DFT results

* KLiCdO₂ in C2/m: r2SCAN nearest-neighbour Li–O distance 1.97 angstrom, nearest-neighbour Cd–O distance 2.16 angstrom, nearest-neighbour K–O distance 2.84 angstrom
* Ni₂Cu₃In in P6/mmm: r2SCAN NN Cu–Cu separation 2.36 angstrom, nearest-neighbour Ni–Cu distance 2.46 angstrom, nearest-neighbour Ni–In distance 2.73 angstrom
* Ca₂YbCu₂O₄Cl₂ in I4/mmm: r2SCAN+U nearest-neighbour Cu–O distance 1.95 angstrom, nearest-neighbour Yb–O distance 2.46 angstrom, nearest-neighbour Ca–O distance 2.52 angstrom, nearest-neighbour Cu–Cl distance 2.79 angstrom
* BiAlCrO₆ in P4₂nm: r2SCAN nearest-neighbour Al–O distance 1.89 angstrom, nearest-neighbour Cr–O distance 1.90 angstrom, nearest-neighbour Bi–O distance 2.07 angstrom
* SrAu₉Zn₃ in C2/m: r2SCAN nearest-neighbour Au–Zn distance 2.60 angstrom, nearest-neighbour Sr–Au distance 3.24 angstrom
* Ba3SiO3(PO4)(OH) in C2: r2SCAN nearest-neighbour H–O distance 0.99 angstrom, nearest-neighbour P–O distance 1.54 angstrom, nearest-neighbour Si–O distance 1.61 angstrom, nearest-neighbour Ba–O distance 2.67 angstrom
* ZrRhSn in P6̄2m: r2SCAN nearest-neighbour Rh–Sn distance 2.68 angstrom, nearest-neighbour Zr–Rh distance 2.90 angstrom
* CoAl₁₂ in Im3̄: r2SCAN nearest-neighbour Co–Al distance 2.66 angstrom
* CsAcSiSe₄ in P2₁/m: r2SCAN+rVV10 nearest-neighbour Si–Se distance 2.24 angstrom, nearest-neighbour Ac–Se distance 3.12 angstrom, nearest-neighbour Cs–Se distance 3.64 angstrom
* Ba₂SrSi₂ in P4/mbm: r2SCAN NN Si–Si separation 2.38 angstrom, nearest-neighbour Sr–Si distance 3.39 angstrom, nearest-neighbour Ba–Si distance 3.48 angstrom
* KSr₂SbBr₈ in P2/m: r2SCAN+rVV10 nearest-neighbour Sb–Br distance 2.80 angstrom, nearest-neighbour Sr–Br distance 2.98 angstrom, nearest-neighbour K–Br distance 3.10 angstrom
* Ce₆TaO₁₂ in R3̄: r2SCAN+U nearest-neighbour Ta–O distance 2.02 angstrom, nearest-neighbour Ce–O distance 2.28 angstrom
* ZrAgIn in P6₃/mmc: r2SCAN nearest-neighbour Ag–In distance 2.75 angstrom, NN Zr–Zr separation 3.12 angstrom
* HfCoIn in Cmcm: r2SCAN nearest-neighbour Co–In distance 2.54 angstrom, nearest-neighbour Hf–Co distance 2.65 angstrom
* Ca₂MnPt₃ in R3̄m: r2SCAN nearest-neighbour Mn–Pt distance 2.63 angstrom, nearest-neighbour Ca–Pt distance 3.06 angstrom
* ordered GeBr₁.₅Cl₀.₅ in C2/m: r2SCAN+rVV10 nearest-neighbour Ge–Cl distance 2.37 angstrom, nearest-neighbour Ge–Br distance 2.54 angstrom
* V₂WMoC₃ in Cm: r2SCAN nearest-neighbour V–C distance 2.02 angstrom, nearest-neighbour Mo–C distance 2.08 angstrom, nearest-neighbour W–C distance 2.08 angstrom
* V3W4Mo in P4/mmm: r2SCAN nearest-neighbour V–W distance 2.66 angstrom, nearest-neighbour W–Mo distance 2.70 angstrom
* Hf₄CoGa₃ in Pmm2: r2SCAN NN Ga–Ga separation 2.49 angstrom, nearest-neighbour Co–Ga distance 2.52 angstrom, nearest-neighbour Hf–Co distance 2.58 angstrom, nearest-neighbour Hf–Ga distance 2.75 angstrom
* Ni₂As in Cmc2₁: r2SCAN nearest-neighbour Ni–As distance 2.28 angstrom
* C₁₆H₁₄N₂O₄Pb in C2/c: r2SCAN+rVV10 nearest-neighbour H–C distance 1.08 angstrom, nearest-neighbour C–O distance 1.26 angstrom, nearest-neighbour N–C distance 1.32 angstrom, NN C–C separation 1.36 angstrom, nearest-neighbour N–Pb distance 2.52 angstrom
* Fe6Sn23 in Fm-3m: r2SCAN nearest-neighbour Fe–Sn distance 2.67 angstrom, NN Sn–Sn separation 3.10 angstrom